Q: What does r²SCAN give for Cu1 Ni2 Ti3 [P-3m1, no. 164]?
A: The N(E) within ~0.2 eV of EF is 1.178 states/eV per atom.

Task: estimate the r²SCAN result for MnNi6In [P4/mmm].
Answer: N(E) within ~0.2 eV of EF 0.575 states/eV per atom, spin polarization around the Fermi energy -30.61 % and maximum spin magnetic moment on a single atom 3.614 Bohr magnetons

Task: estimate the r²SCAN result for Ag1 Pd2 Zn1 [P4/mmm, no. 123] (Cmmm starting structure).
Answer: N(E) within ~0.2 eV of EF 0.190 states/eV per atom, average vF 7.729 10⁵ m/s, isotropic shear modulus μ (Hill approximation) 33.07 GPa, E_VRH 92.32 GPa, energy relative to the Fm-3m phase 11.00 meV atom⁻¹ and Poisson's ratio νH in the Hill approximation 0.396

Task: estimate the GGA-PBEsol result for Co4 Mo1 Pt1 [F-43m, no. 216].
Answer: N(E) within ~0.2 eV of EF 1.546 states/eV per atom, spin polarization around the Fermi energy -57.05 %, isotropic shear modulus μ (Hill approximation) 128.3 GPa, E_VRH 330.6 GPa, C11 427.6 GPa and C12 177.3 GPa

Q: What does GGA-PBEsol give for Al1 Mn4 Ru3 [Immm, no. 71] (using the Mn4Fe3Al cell parameters)?
A: The N(E) within ~0.2 eV of EF is 1.454 states/eV per atom, the spin polarization around the Fermi energy is 48.73 % and the maximum spin magnetic moment on a single atom is 1.593 Bohr magnetons.

Q: What does mBEEF give for Ag3 Ba4 Rh1 [R-3m, no. 166]?
A: The N(E) within ~0.2 eV of EF is 0.587 states/eV per atom.

Task: estimate the WC result for In1 Ni1 Pt6 [P4/mmm, no. 123] (+2% (100) biaxial strain, out-of-plane dimension fixed).
Answer: N(E) within ~0.2 eV of EF 1.398 states/eV per atom

Task: estimate the DFT-LDA result for Ir1 Mo1 Ni1 [P2_1/m, no. 11].
Answer: N(E) within ~0.2 eV of EF 0.760 states/eV per atom

Q: What does r²SCAN+rVV10 give for Hf1 O6 Sr1 Ti2 [P4/mmm, no. 123] (at 4 gigapascals)?
A: The N(E) within ~0.2 eV of EF is 0.455 states/eV per atom.

Task: estimate the GGA-PBEsol result for Mg4 Sc1 Se5 [I4/mmm, no. 139].
Answer: N(E) within ~0.2 eV of EF 0.232 states/eV per atom

Task: estimate the DFT-LDA result for Hf2 Ir1 Si2 [C2/m, no. 12] (at 2 gigapascals).
Answer: N(E) within ~0.2 eV of EF 0.470 states/eV per atom

Q: What does rMS-RPBEl give for LuN2 [Fm-3m] (on the lattice of NpN2)?
A: The N(E) within ~0.2 eV of EF is 1.189 states/eV per atom and the average vF is 3.699 10⁵ m/s.

Task: estimate the rev-vdW-DF2+SOC result for MnS2 [P-3m1] (+3.6% biaxial strain in the (0001) plane, other dimensions held).
Answer: N(E) within ~0.2 eV of EF 0.432 states/eV per atom, maximum spin magnetic moment on a single atom 2.893 Bohr magnetons and largest orbital moment magnitude on any atom 0.002 Bohr magnetons
In the lab, unstrained MnS2 (pyrite, Pa-3) shows an ordered moment of 5 μB (for Mn).

Q: What does r²SCAN give for Cu1 Ir1 Mg1 Zn1 [Pmmm, no. 47]?
A: The N(E) within ~0.2 eV of EF is 0.268 states/eV per atom and the average vF is 7.232 10⁵ m/s.

Q: What does HSE give for WMoO5 [Amm2] (at 2 GPa)?
A: The N(E) within ~0.2 eV of EF is 0.186 states/eV per atom.

Task: estimate the DFT-LDA result for B1 In3 N2 P2 [P3m1, no. 156] ((0001) in-plane biaxial strain of -2.4%).
Answer: N(E) within ~0.2 eV of EF 0.122 states/eV per atom

Q: What does HSE give for Mn2 Ni4 Pd1 Pt1 [Pmmm, no. 47] ((001) in-plane biaxial strain of +1.5%)?
A: The N(E) within ~0.2 eV of EF is 0.308 states/eV per atom, the spin polarization around the Fermi energy is -13.80 %, the maximum spin magnetic moment on a single atom is 4.240 Bohr magnetons, the E_strain is 0.174 meV atom⁻¹ and the avg. in-plane stress (+ = tension) is 0.367 GPa.

Q: What does GGA-PBEsol give for Ba1 Ca1 Nb1 O6 Ta1 [F-43m, no. 216] (+3% [001] uniaxial strain)?
A: The N(E) within ~0.2 eV of EF is 0.257 states/eV per atom, the E_strain is 11.01 meV atom⁻¹ and the σ_uniaxial (tensile > 0) is 8.708 GPa.

Task: estimate the HSE result for Fe3 Ta4 [P6/mmm, no. 191].
Answer: N(E) within ~0.2 eV of EF 0.466 states/eV per atom, spin polarization around the Fermi energy 29.36 % and maximum spin magnetic moment on a single atom 2.877 Bohr magnetons

Q: What does HSE give for C1 La2 N1 Ni4 Sb2 [C2/m, no. 12] (+0.75% [010] uniaxial strain)?
A: The N(E) within ~0.2 eV of EF is 0.388 states/eV per atom, the E_strain is 0.345 meV atom⁻¹ and the σ_uniaxial (tensile > 0) is 0.926 GPa.

Task: estimate the DFT-LDA result for Ge1 Pt1 Ti1 [P4/nmm, no. 129] (+2.25% (001) biaxial strain, out-of-plane dimension fixed).
Answer: N(E) within ~0.2 eV of EF 0.366 states/eV per atom

Task: estimate the optB88-vdW result for ZnSnBi2 [Pmmn].
Answer: N(E) within ~0.2 eV of EF 0.486 states/eV per atom

Q: What does r²SCAN give for Y2Cu2In [P4/mbm]?
A: The N(E) within ~0.2 eV of EF is 0.725 states/eV per atom.

Task: estimate the AM05 result for Al1 Bi2 Fe1 O6 [P4/mmm, no. 123].
Answer: N(E) within ~0.2 eV of EF 0.407 states/eV per atom, spin polarization around the Fermi energy -79.23 % and maximum spin magnetic moment on a single atom 1.551 Bohr magnetons

Task: estimate the MGGAC result for Hf3 Ni1 Rh2 [P4/mmm, no. 123].
Answer: N(E) within ~0.2 eV of EF 0.889 states/eV per atom

Task: estimate the DFT-LDA result for Br3 Hf1 Rb1 [P6_3/mmc, no. 194].
Answer: N(E) within ~0.2 eV of EF 0.489 states/eV per atom

Q: What does rVV10 give for 1T-NbTe2 (-0.8% [11-20] uniaxial strain)?
A: The N(E) within ~0.2 eV of EF is 0.704 states/eV per atom, the average vF is 4.182 10⁵ m/s, the E_strain is 0.441 meV atom⁻¹ and the σ_uniaxial (tensile > 0) is -0.635 GPa.

Task: estimate the r²SCAN result for Ge1 Pt1 Ru1 Si1 [Pm, no. 6].
Answer: N(E) within ~0.2 eV of EF 0.102 states/eV per atom

Task: estimate the M06-SX result for Zr2GeBiTe2 [P-4m2].
Answer: N(E) within ~0.2 eV of EF 0.226 states/eV per atom

Q: What does DFT-LDA give for Al4 Mn1 Ni2 [R-3m, no. 166]?
A: The N(E) within ~0.2 eV of EF is 0.687 states/eV per atom, the spin polarization around the Fermi energy is -65.91 %, the maximum spin magnetic moment on a single atom is 1.651 Bohr magnetons, the magnetocrystalline anisotropy K per atom (K > 0 for an easy axis) is -0.012 meV atom⁻¹, the magnetocrystalline anisotropy energy per unit volume (positive values favor an easy axis) is -0.146 MJ/m³ and the mL (most magnetic element) is 0.036 Bohr magnetons.

Task: estimate the GGA-PBEsol result for hexagonal GdPdAl.
Answer: N(E) within ~0.2 eV of EF 0.754 states/eV per atom, spin polarization around the Fermi energy -3.72 %, isotropic shear modulus μ (Hill approximation) 33.34 GPa, E_VRH 89.95 GPa, C11 132.1 GPa and C12 65.73 GPa

Task: estimate the WC result for SrNi2O3 [Cmmm].
Answer: N(E) within ~0.2 eV of EF 0.660 states/eV per atom, spin polarization around the Fermi energy -33.28 % and maximum spin magnetic moment on a single atom 0.298 Bohr magnetons